Simulation summary

- Rb4K2Fe2O5 in Cm, #8: PBEsol max. atomic spin moment m_s 2.973 μB
- Fe2HfF8 in I-42m, #121, (110) surface, 7.0 Å film: HSE06 max. atomic spin moment m_s 3.565 μB